Calculated properties

formula & space group & method & ⟨q_Bader⟩(Pt) [e] & ⟨q_Bader⟩(Ge) [e] & ⟨q_Bader⟩(Si) [e] \\
\hline
Pt4Ge3Si & Pm & DFT (r2SCAN) & -0.76 & 0.62 & 1.18 \\